Simulation summary

Compound & Symmetry & Case & Method & Calculated VBM–CBM gap [eV] \\
\hline
tetragonal RbKTiCl6 & I-4, no. 82 & keeping the RbKZrCl6 lattice & LAK & 2.60 \\
tetragonal Ta6Mo & I4/mmm, no. 139 & under 1.5 GPa & WC & 0.00 \\